DFT results

Compound & Symmetry & Method & Result \\
\hline
PbAu7 & Fm-3m & HSE06 & bulk modulus 120 GPa \\
CFN & Pmmn & HISS & calculated smallest direct gap 7.993 eV \\
SnAuCd & F-43m & SevenNet-0 (machine-learned potential) & volume 25 Å³/atom \\
ZnPb4SeTe4 & R3m & PBEsol & formation energy -0.3 eV/atom \\